- Sc2AlGaO6 (R3): DFT (PBEsol) (remark: doubtful: the cell and its end members may not have kept one structure) energy of mixing from ScGaO3 and ScAlO3 in the R32 structure -2.553 meV/atom